Computed values

## Al(C2H5)2Cp adsorbed on Al-terminated NiAl(100)
detailed balance with unit sticking on r2SCAN+rVV10//rev-vdW-DF2 results
remark: the same calculation in rev-vdW-DF2 missed its lab check on binding energies; an adsorbate's ring lies on the surface, and has nearly left its metal
log10 of the thermal desorption rate constant k_des in s⁻¹ at 200 °C: -12.5
log10 of the thermal desorption rate constant k_des in s⁻¹ at 300 °C: -6.8
log10 of the thermal desorption rate constant k_des in s⁻¹ at 400 °C: -2.8